{"formula": "RbTlSnF6", "sg": "#156", "xc": "PBE", "theoretical density [g/cm^3]": 5.240, "avg. NN distance rNN [Å]": 2.237, "lattice parameter a [Å]": 6.193, "lattice constant c [Å]": 4.987, "⟨d⟩ from the Rb site to its 9 NNs [Å]": 3.091}
{"formula": "NaAgCl2", "sg": "#166", "xc": "PET-OMat-S (machine-learned potential)", "elastic stiffness constant C44 [GPa]": 7.28, "Poisson's ratio (Voigt–Reuss–Hill average)": 0.378, "longitudinal wave speed cL in a polycrystal [km/s]": 3.412, "aggregate shear-wave velocity VS [km/s]": 1.512, "θD from the mean sound velocity [K]": 179.6}
{"formula": "ordered NiSe0.5Te0.5", "sg": "#187", "xc": "LDA", "calculated bandgap [eV]": 0.00}
{"formula": "ordered Si0.5Ge0.5", "sg": "#156", "xc": "PBEsol", "lattice parameter a [Å]": 3.919, "lattice constant c [Å]": 9.598, "theoretical density [g/cm^3]": 3.929, "avg. NN distance rNN [Å]": 2.391, "closest interatomic contact involving silicon [Å]": 2.383}